Simulation summary

* molybdenum-doped SnO2 (space group P42/mnm) with 4.17% of the tin substituted (1.1×10²¹ dopant atoms/cm³), periodic charge-neutral doping, pristine r2SCAN lattice constants: r²SCAN (remark: not checked against measurements) mean linear lattice strain if the cell were freed -0.041 %, lattice strain along c if the cell were freed 0.045 %, lattice strain perpendicular to c if the cell were freed -0.084 %, linear lattice strain per dopant density -0.36 Å³, calculated change in the band gap from the dopants' lattice strain alone 0.011 eV
* the reaction CCC* → C2* + C* on Si-terminated TiSi(210) (axes b < c < a): rev-vdW-DF2 (remark: the surface itself rearranges) C-C distance in the transition state (breaking bond) 1.92 Å, magnitude of the transition state's imaginary frequency (rigid slab) 343 cm-1, net Bader charge on the adsorbate in the transition state -3.81 e, zero-point correction to the forward barrier -0.05 eV